r²SCAN predicts that hexagonal Ga2Pd6P (No. 189) has an interband ε2 (0.5 eV) of 56, an interband ε2 (0.75 eV) of 35, an interband ε2 (1 eV) of 18, an interband ε2 (1.25 eV) of 14, an interband ε2 (1.5 eV) of 16 and an interband ε2 (2 eV) of 28.
r2SCAN+U gives orthorhombic Ti4Sr4O11 (No. 25) a resistivity times mean free path along worst axis of 42.9 ×10⁻¹⁶ Ω m² and a spin polarisation of current of 90 %.
r2SCAN+rVV10 gives orthorhombic BiBa7Te5 (No. 63) a volume of 44.8 Å³/atom.
r2SCAN+rVV10 predicts that Ca2GeS4 (Pnma) has a shear modulus of 19.6 GPa, a Young's modulus of 51.5 GPa, a Poisson ratio of 0.31, a density of 2.66 g/cm³, a hydrostatic bulk modulus of 45.4 GPa and a universal anisotropy index of 0.41. Experimentally, Ca2GeS4 (Pnma) has a density of 2.58 g/cm³ (orthorhombic).